DFT results

r²SCAN predicts that an In atom (bonded to 5 O; to 6 O without the defect; 2.41 Å from the defect) at an O vacancy (charge 0; the missing O was bonded to 1 In, 1 Ga and 1 Zn; nearest metals Ga at 1.7 Å, Zn at 1.8 Å, In at 2.4 Å, Zn at 3.2 Å and In at 3.4 Å) in InGaZnO4 in the amorphous state (remark: such values missed their lab check, which had only other elements; a learned potential made the glass) has a ¹¹⁵In NMR quadrupolar coupling parameter C_Q of -152 MHz and an asymmetry parameter η of the electric field gradient tensor of 0.60.
r2SCAN with semicore states predicts that an In atom (bonded to 5 O at 2.08 to 2.19 Å) in amorphous In-Ga-Zn oxide (In:Ga:Zn = 10:1:1) (defect-free, quenched sample 1) (remark: such values missed their lab check, which had only other elements; a learned potential made the glass) has a ¹¹⁵In NMR quadrupolar coupling parameter C_Q of 203 MHz.
r²SCAN gives an In atom (bonded to 6 O at 2.06 to 2.25 Å) in amorphous In-Ga-Zn oxide (In:Ga:Zn = 2:1:1) (defect-free, quenched sample 6) (remark: such values missed their lab check, which had only other elements; a learned potential made the glass) a ¹¹⁵In NMR quadrupolar coupling parameter C_Q of -261 MHz and an asymmetry parameter η of the electric field gradient tensor of 0.23.
LAK on r2SCAN geometries predicts that an In atom (bonded to 5 O at 2.09 to 2.24 Å) in amorphous multicomponent oxide with In, Ga and Zn cations in a mole ratio of 4:2:3 (quenched, defect-free, sample ID 4) (remark: such values missed their lab check, which had only other elements; a learned potential made the glass) has a ¹¹⁵In NMR quadrupolar coupling parameter C_Q of 224 MHz.